When [CoCl$_{4}$(OH)]²⁻(aq) (trigonal bipyramidal, quintet) is calculated with ωB97M-V/SMD//B3LYP-D4 with no outer waters, the IAO net charge q(Co) is 1.55 e, the mean IAO ligand charge ⟨q(Cl)⟩ is -0.74 e, the sum of IAO atomic charges over the OH ligand is -0.58 e, the IAO partial charge of the most positively charged hydrogen atom is 0.382 e and the spin density condensed to the cobalt atom is 3.06.